First-principles data

When heavily doped Ge (Fd-3m) with S substituting for 1.56% of the host atoms (6.8×10²⁰ cm⁻³) (periodic array of neutral dopants, at the undoped r2SCAN lattice, no spin-orbit coupling, conduction band edge taken at L) is calculated with DFT (r2SCAN) (remark: not checked against measurements; its carriers are neither clearly free nor bound), the shift of the lowest split CBM level upon doping is -0.717 eV, the spectral weight carried by the lowest level arising from the conduction-band-edge splitting is 12 %, the dopant-induced shift of the second-lowest CBM sublevel is -0.074 eV, the spectral weight of the second-lowest level of the split conduction band edge is 7 %, the shift of the third-lowest component of the split CBM relative to the undoped CBM is -0.032 eV and the spectral weight of the third-lowest split conduction-band-edge level is 73 %.

When the band of the N-H stretch of hydrogen-bonded NH2 bonded to Hf and Si (the higher in wavenumber of 2 such; one mode per cell) at the reacting site after the step N-HfCl(NH2)2* + NH3 → N-Hf(NH2)3* + HCl (earlier: HfCl4 binds at N-H and loses Cl as HCl, then NH3 replaces the grafted group's Cl with NH2, releasing HCl (twice)) on β-Si3N4(0001) with 6.0 NH2 and 6.0 NH per nm² (1.5 nm² cell) is calculated with r2SCAN+rVV10 (remark: such values missed their lab check in r2SCAN+rVV10; the product may have lower forms), the harmonic vibrational wavenumber ν̃ is 3374 cm^-1 and the harmonic frequency of the deuterated isotopologue (D replacing H) is 2448 cm^-1.

When the band of the bend of CH bonded to two C (the 5th highest in wavenumber of 9 such; 2 modes per cell) at the reacting site after the step Si-H* + SiPh(OMe)3 → Si-SiPh(OMe)2* + MeOH on Si(100)-(2×1), with one H on each dimer atom (1.2 nm² cell) is calculated with DFT (PBEsol) (remark: the product may have lower forms), the intensity-weighted ⟨ν̃_harm⟩ is 967 cm^-1.

When an O atom (neighbours Ga at 1.83 Å (which has 4 O), In at 2.10 Å (6 O), In at 2.20 Å (6 O)) in amorphous InGaZnO_x (In/Ga/Zn molar ratio 3/2/1) (defect-free, quenched sample 2, 1 eV broadening, energy scale calibrated to ZnO's measured peak) is calculated with LAK with a full core hole on r2SCAN geometries (remark: such values missed their lab check; a learned potential made the glass), the O K-edge onset energy (σ = 0.25 Mb) is 531.98 eV, the O K-edge XAS intensity-weighted average energy (IWAE, 528–548 eV) is 538.13 eV, the position of the 1st of 3 absorption peaks at the O K edge is 534.1 eV, the position of the 2nd of 3 oxygen K-edge absorption peaks is 538.3 eV and the O K-edge XAS peak energy E_peak (3rd of 3) is 541.2 eV.

We ran RPBE//rev-vdW-DF2 on Mo((CH3)3CN)2(N(CH3)2)2* dissociating to Mo((CH3)3CN)(N(CH3)2)2* + (CH3)3CN* on Mo(321) with θ(Si) = 5.4 nm⁻² (1.67 nm² cell) and found that its energy of the activated complex relative to the reactant in the gas phase is 1.64 eV.

When a Si atom (bonded to 1 O at 1.69 Å, 1 N at 1.75 Å and 2 Si at 2.33 to 2.36 Å; bonded to the added O; 1.2 Å into the Si from the interface) at a regular Si-Si bond with added H and OH (charge 0; 1.0 Å into the Si from the interface) in a stack of nitrided SiO2 on Si(001) is calculated with PBEsol ΔSCF on HSE06 geometries (remark: atoms' shifts narrowly missed their lab check; one small model of the interface; the frozen core made Si's shifts 12% too large in test molecules), the Si 2p binding energy shift with respect to the same atom without the defect is 0.63 eV, the Si 2p ΔBE, initial-state part (with defect minus without, same atom) is 0.30 eV and the final-state (screening) contribution to the Si 2p binding energy shift relative to the same atom in the defect-free structure is 0.33 eV.

When the Al_Ti-H_i associate in anatase titanium dioxide in #141 (charge +1, spin 1/2, about Cs symmetry, nucleus: O with 1 Al at 1.92 Å and 2 Ti at 1.92 to 1.97 Å, 2.63 Å from the atom with the most spin, mean of 2 alike) is calculated with hybrid DFT (HSE06) (remark: a lower, rearranged state exists), the ¹⁷O Fermi contact term is -10.3 MHz, the ¹⁷O anisotropic hfi parameter (A∥ − a)/2 is -6.38 MHz, the CQ(¹⁷O) is -1.65 MHz, the EFG asymmetry parameter η is 0.32, the site spin magnetisation (Voronoi-cell integration) is 0.036 electrons and the Ns↑ − Ns↓ in the atom's PAW sphere is 0.002 electrons.

When the elementary step Ta(CH3O)4(NH2)* → Ta(CH3O)4(NH)* + H* on the N-terminated (10-11) surface of ε-phase TaN is calculated with harmonic transition-state theory on r2SCAN+rVV10//rev-vdW-DF2 (remark: the same calculation in rev-vdW-DF2 missed its lab check on barriers; a bond is so stretched that an adsorbate may be little more than its pieces), the log10 of the forward rate constant in s⁻¹ at 200 °C is 2.4, the log10 of the forward rate constant in s⁻¹ at 300 °C is 4.4 and the log10 of the forward rate constant in s⁻¹ at 400 °C is 5.8.

We ran r2SCAN on HSE06 geometries on the Sr_Hf-Ta_Hf associate in ferroelectric orthorhombic hafnium oxide (charge 0, spin 1/2, about C1 symmetry) (remark: this charge is never the stable one; the electron may be partly the host's own) and found that its total spin-up minus spin-down population of the Hf atoms is -0.02 electrons, its total spin-up minus spin-down population of the O atoms is 1.00 electrons, its total spin-up minus spin-down population of the Sr atoms is 0.02 electrons and its total spin-up minus spin-down population of the Ta atoms is 0.00 electrons.

When randomly placed Re atoms on Ni sites in NiAl in Pm-3m (2.8 per 100 lattice sites, or 6% of the Ni sites, atoms at rest, averaged over directions) is calculated with r2SCAN + Kubo-Greenwood on PBEsol geometries, the residual electrical resistivity is 24.1 micro-ohm cm and the ρ_res/c (c = defect concentration) is 8.5 μΩ cm per % of sites.

We ran rev-vdW-DF2//r2SCAN+rVV10 on the reaction HF(g) → F(surface) + 1/2 H2(g) on gold (111) surface, bare before adsorption, with 10.3 × 10¹⁴ F atoms/cm² adsorbed (0.87 nm² cell) (remark: r2SCAN+rVV10 missed its lab check; a rebuilt layer, which a real surface needn't reach) and found that its ΔEr averaged over coverage from 0 to this value is 1.11 eV.

When the reaction Sc(N(CH3)2)3(g) + SiH2Cl2(g) → ScSi(s) + 3 CH3NCH2(g) + 3/2 H2(g) + 2 HCl(g) is calculated with ωB97M(2) with measured sublimation enthalpies and rev-vdW-DF2's formation energy of the solid (remark: the same calculation in ωB97M-V missed its lab check), the change in enthalpy on reaction, ΔH, at 298 K is 3.67 eV.